First-principles data

We ran LDA on Rb2GeF2Cl4 (space group I4/mmm) (remark: without LO-TO splitting) and found that its highest phonon wavenumber at q = 0 (without LO–TO splitting) is 573 cm⁻¹.